DFT results

When rhombohedral silicon carbide [R3m, no. 160] is calculated with BLYP, the density of states within about 0.2 eV of the Fermi level is 0.164 states/eV per atom. We ran DFT (PBE) on tetragonal palladium dioxide [I4_1/amd, no. 141] (-1.5% strain applied along the [001] axis) and found that its lattice constant a is 3.989 Å, its lattice constant c is 9.623 Å, its density is 6.004 g/cm³, its mean distance to the nearest neighbour is 1.977 Å, its shortest distance from O to its first shell of neighbours is 1.977 Å and its longest distance from O to its first shell of neighbours is 2.040 Å. In experiments on unstrained PdO2 (rutile, P42/mnm), the density is 7.44 g/cm³ (powder, pycnometric).